Calculated properties

Sb₄GaP₄As (Imm2, No. 44), cell parameters taken from In₄GaP₄As / DFT (PBEsol) / density of states within about 0.2 eV of the Fermi level: 0.492 states/eV per atom
Cd₄BeS₅ (I4̄, No. 82), at p = 2 GPa / WC / volume: 21.5 Å³/atom
ordered Ba₀.₅Ca₀.₅O (P6₃/mmc, No. 194) / HISS (remark: without LO-TO splitting) / top optical phonon: 522 cm-1
PdRh₃ (I4/mmm, No. 139) / BEEF-vdW / resistivity times mean free path, ρλ (in the basal plane): 4.421 10⁻¹⁶ Ω m² / resistivity times mean free path, ρλ (along c): 6.079 10⁻¹⁶ Ω m²
W6IrAl (Pm-3) / PET-OMat-S (machine-learned potential) / bulk modulus: 270 GPa
Zr₃SeS₅ (R3, No. 146), under biaxial strain of +1% in the (0001) plane / rVV10 (remark: without LO-TO splitting) / top optical phonon: 298 cm-1
BaAuPb3 (I4mm) / DFT (PBEsol) / calculated band gap: 0.00 eV
ordered PbSe₀.₈Te₀.₂ (R3̄m, No. 166), under biaxial strain of -2% in the (0001) plane / SevenNet-0 (machine-learned potential) / volume: 30.6 Å³/atom
GaAl2Sb3 (Immm) / hybrid DFT (HSE06) (remark: without LO-TO splitting) / top optical phonon: 233 cm-1
FePt2Ni (P4/mmm), +1% biaxial strain in the (001) plane, other dimensions held / DFT (r2SCAN) / mean distance to the nearest neighbour: 2.665 Å / shortest distance from Fe to its first shell of neighbours: 2.665 Å / longest distance from Fe to its first shell of neighbours: 2.753 Å
Zn₃Mg₂SSe₄ (R3m, No. 160), under biaxial strain of -0.8% in the (101̄0) plane / PBE0 / calculated band gap: 3.31 eV
CuLa₂LiO₂Se₂ (P4̄m2, No. 115), cell parameters taken from LiLa₂CuO₂S₂ / DFT (PBEsol) / static permittivity: 15.9